Simulation summary

At the DFT-PBEsol level, AlIn2O6Sc (R3, no. 146) (+2% uniaxial strain along [0001], other dimensions held) (remark: doubtful) shows a directional harmonic mean hole mass ⟨1/mh*⟩⁻¹ of 2.148 m_e.